First-principles data

| compound | symmetry | system | method | result |
|---|---|---|---|---|
| LiCrGe2O6 | C2/c | (001) surface, 5.1 Å film | r2SCAN+rVV10 | electron affinity 4.74 eV |
| Y3Te2Se | I4/mmm | (110) surface, 8.9 Å film | hybrid DFT (HSE06) | work function 2.55 eV |